Calculated properties

formula  system  functional  remark  result
amorphous multicomponent oxide with In, Ga and Zn cations in a mole ratio of 1:3:6  Zn atom (bonded to 4 O; to 5 O without the defect; 2.58 Å from the defect) at an O vacancy with one H 4.0 Å away (charge -1; as H on metal; the missing O was bonded to 2 Ga and 2 Zn; the metals nearest to the vacant site are Ga at 1.3 Å, Zn at 1.8 Å, Zn at 2.0 Å, Zn at 3.1 Å and Ga at 3.6 Å)  r2SCAN  such values missed their lab check; a learned potential made the glass; metals trap two of the electrons, and in HSE06 such forms are almost never as stable as charge +1; includes a lasting rearrangement of the glass  electric quadrupole interaction constant C_Q(⁶⁷Zn) 29.7 MHz; quadrupolar asymmetry 0.34
amorphous GaZnO_x (Ga/Zn = 1/2)  Zn atom (bonded to 4 O; 2.90 Å from the defect) at an O vacancy (charge 0; the missing O was bonded to 2 Ga and 2 Zn; nearest metals Ga at 1.5 Å, Zn at 1.5 Å, Ga at 1.9 Å, Zn at 2.9 Å and Ga at 3.5 Å)  HSE06 on r²SCAN geometries  such values missed their lab check; a learned potential made the glass  electric quadrupole interaction constant C_Q(⁶⁷Zn) 33.6 MHz
amorphous multicomponent oxide with In, Ga and Zn cations in a mole ratio of 4:1:1  Zn atom (bonded to 4 O at 1.91 to 2.06 Å), defect-free, quenched sample 6  r²SCAN with semicore states  such values missed their lab check; a learned potential made the glass  electric quadrupole interaction constant C_Q(⁶⁷Zn) -20.0 MHz
amorphous GaZnO_x (Ga/Zn = 2/1)  Zn atom (bonded to 4 O; 3.79 Å from the defect) at interstitial H (charge -1; as H on metal; nearest metals Zn at 1.7 Å, Ga at 1.7 Å, Ga at 3.2 Å, Ga at 3.3 Å and Ga at 3.4 Å)  LAK on r²SCAN geometries  such values missed their lab check; a learned potential made the glass; usually not the lowest form at this charge; includes a lasting rearrangement of the glass  electric quadrupole interaction constant C_Q(⁶⁷Zn) -17.3 MHz
amorphous InZnO_x (In/Zn = 2/1)  Zn atom (bonded to 4 O; 3.02 Å from the defect) at an O vacancy (charge +2; the missing O was bonded to 2 In and 1 Zn; nearest metals In at 2.1 Å, Zn at 2.4 Å, In at 3.0 Å, Zn at 3.0 Å and In at 3.2 Å)  HSE06 on r²SCAN geometries  such values missed their lab check; a learned potential made the glass; includes a lasting rearrangement of the glass  electric quadrupole interaction constant C_Q(⁶⁷Zn) 27.0 MHz
amorphous InZnO_x (In/Zn = 1/5)  Zn atom (bonded to 4 O; 2.46 Å from the defect) at interstitial H (charge +1; as a hydroxyl; nearest metals Zn at 2.4 Å, Zn at 2.4 Å, Zn at 2.5 Å, In at 2.7 Å and Zn at 2.7 Å)  r2SCAN  such values missed their lab check; a learned potential made the glass  electric quadrupole interaction constant C_Q(⁶⁷Zn) -13.3 MHz; quadrupolar asymmetry 0.35
amorphous multicomponent oxide with In, Ga and Zn cations in a mole ratio of 1:4:1  Zn atom (neighbours O at 1.96, 1.99, 2.04 and 2.04 Å; nearest metal Ga at 2.66 Å; 2.51 Å from the defect) at interstitial H (charge +1; as a hydroxyl; nearest metals Ga at 2.3 Å, Ga at 2.4 Å, Zn at 2.5 Å, Zn at 2.6 Å and Ga at 3.1 Å)  LAK on r²SCAN geometries  such values missed their lab check; a learned potential made the glass  electric quadrupole interaction constant C_Q(⁶⁷Zn) -10.3 MHz; quadrupolar asymmetry 0.62
amorphous multicomponent oxide with In, Ga and Zn cations in a mole ratio of 3:1:2  Zn atom (bonded to 4 O; 3.50 Å from the defect) at an O vacancy (charge 0; the missing O was bonded to 3 In; nearest metals In at 1.9 Å, In at 1.9 Å, In at 2.3 Å, Zn at 3.5 Å and Zn at 3.5 Å)  r2SCAN  such values missed their lab check; a learned potential made the glass; the sign means little, as η is near 1  electric quadrupole interaction constant C_Q(⁶⁷Zn) 21.0 MHz; quadrupolar asymmetry 0.91
amorphous GaZnO_x (Ga/Zn = 1/5)  Zn atom (bonded to 4 O at 1.94 to 2.15 Å), defect-free, quenched sample 3  LAK on r²SCAN geometries  such values missed their lab check; a learned potential made the glass  electric quadrupole interaction constant C_Q(⁶⁷Zn) 17.2 MHz
amorphous multicomponent oxide with In, Ga and Zn cations in a mole ratio of 2:1:3  Zn atom (bonded to 4 O; 3.95 Å from the defect) at an O vacancy (charge +2; the missing O was bonded to 1 In, 1 Ga and 2 Zn; nearest metals Zn at 2.1 Å, Zn at 2.3 Å, In at 2.4 Å, Ga at 2.4 Å and Zn at 3.3 Å)  r2SCAN  such values missed their lab check; a learned potential made the glass  electric quadrupole interaction constant C_Q(⁶⁷Zn) 21.4 MHz; quadrupolar asymmetry 0.32
amorphous In-Zn oxide (In:Zn = 1:2)  Zn atom (bonded to 5 O at 1.95 to 2.18 Å), defect-free, quenched sample 4  r²SCAN with semicore states  such values missed their lab check; a learned potential made the glass  electric quadrupole interaction constant C_Q(⁶⁷Zn) 18.1 MHz
amorphous InZnO_x (In/Zn = 1/3)  Zn atom (bonded to 4 O; 2.87 Å from the defect) at an O vacancy (charge +2; the missing O was bonded to 1 In and 3 Zn; nearest metals Zn at 2.4 Å, In at 2.4 Å, Zn at 2.5 Å, Zn at 2.7 Å and Zn at 2.9 Å)  r2SCAN  such values missed their lab check; a learned potential made the glass  electric quadrupole interaction constant C_Q(⁶⁷Zn) 31.2 MHz; quadrupolar asymmetry 0.17